With DFT-r2SCAN, we obtain for a sheet of WSeTe (+1% uniaxial strain along a shortest lattice vector, other dimensions held) a calculated smallest direct gap of 1.312 eV.